| Compound | Space group | Method | Valence spin splitting [meV] | Conduction spin splitting [meV] |
|---|---|---|---|---|
| CsBiSnBr₆ | P312 | r²SCAN + SOC | 41 | 300 |